Formula, Space group, System, measured, Functional, Remark, Result
hexagonal NiO3Sr, -, -, -, r2SCAN+U, -, volume 11.9 Å³ per atom
HgK2SiTe6Zn2, C2/c, temperature: 300, -, Boltzmann equation in r2SCAN, -, "mean lattice thermal conductivity at 300 K by the Boltzmann equation in r2SCAN 0.29 W/(m K); lattice thermal conductivity in its worst direction at 300 K by the Boltzmann equation in r2SCAN 0.20 W/(m K); ratio of the best direction's lattice thermal conductivity to the worst's at 300 K by the Boltzmann equation in r2SCAN 1.75; mean width of the phonons, as a share of their frequency, in r2SCAN at 300 K 6.7 %; share of the lattice thermal conductivity that is tunnelling between modes in r2SCAN at 300 K 52 %"
Cu3Po4Ta, P-43m, -, -, r2SCAN meta-GGA, -, shear modulus 20 GPa; Young's modulus 49 GPa
(NF3)2·HF, C2, -, -, r2SCAN+rVV10, -, volume 12.7 Å³ per atom
AlIn4LiS8, F-43m, -, -, r2SCAN meta-GGA, -, shear modulus 27 GPa; Young's modulus 72 GPa
CaLi2Se2, P-3m1, "bands: hse06, direction: fastest, kelvin: 300, field: 100, length: 50", -, ensemble Monte Carlo (on r2SCAN's valleys corrected by HSE06), still rising where the simulation ends, maximum drift velocity of electrons 1.10 10⁷ cm/s
Ge5O12Pb, P-31m, "bands: hse06, direction: fastest, kelvin: 300, field: 300, length: 50", -, ensemble Monte Carlo (on r2SCAN's valleys corrected by HSE06), -, maximum drift velocity of electrons 2.50 10⁷ cm/s; field at which electrons reach 90% of their maximum velocity 200 kV/cm; drift velocity of electrons at 300 kV/cm 2.48 10⁷ cm/s; mean energy of electrons at 300 kV/cm 0.245 eV; mean velocity of electrons over their first 50 nm at 300 kV/cm 2.49 10⁷ cm/s; electron mobility along the field by Monte Carlo 480 cm²/(V s)
CLi2N2, I4/mmm, -, density 1.51 g/cm³ (tetragonal), r2SCAN meta-GGA, -, density 1.53 g/cm³; energy above competing phases -367 meV/atom; cohesive energy 4.83 eV/atom
SrB2C8, Ima2, -, -, HSE06 hybrid DFT, -, volume 12.8 Å³ per atom
AuNaO2, C2/m, temperature: 300, -, Boltzmann equation in the hybrid HSE06, -, "mean lattice thermal conductivity at 300 K by the Boltzmann equation in HSE06 15.43 W/(m K); lattice thermal conductivity in HSE06 at 300 K in the worst direction 2.86 W/(m K); ratio of the lattice thermal conductivity in HSE06 at 300 K in the best direction to that in the worst 13.7; mean width of the phonons, as a share of their frequency, in HSE06 at 300 K 2.8 %; share of the lattice thermal conductivity that is tunnelling between modes at 300 K by the Boltzmann equation in HSE06 1.00 %"
CoPt2, Cmcm, -, -, r2SCAN meta-GGA, -, largest atomic moment 2.27 μB; magnetisation 0.80 T; size of the spin polarisation at Fermi level 52 %; lead of parallel spins over the best other order 25 meV per magnetic atom
AgKTe2Zn, Pnma, -, -, HSE06 hybrid DFT, -, calculated band gap 1.42 eV
AsCd4In8P15Sn4, Cm, -, -, r2SCAN+rVV10, -, shear modulus 32 GPa; Young's modulus 83 GPa
DyHfIN2, P3m1, -, -, "r2SCAN with independent particles and G0W0's gap, where absorption reaches 1 per μm", "by direct transitions alone, 0.94 eV above the indirect gap", photon energy at which absorption reaches 1 per μm 3.59 eV
AlN2Zr3, P63/mmc, -, -, r2SCAN meta-GGA, -, volume 14.9 Å³ per atom
InK3Pt, P-6m2, -, -, r2SCAN meta-GGA, -, density 3.01 g/cm³; cohesive energy 2.36 eV/atom; states at Fermi level 0.591 per eV per atom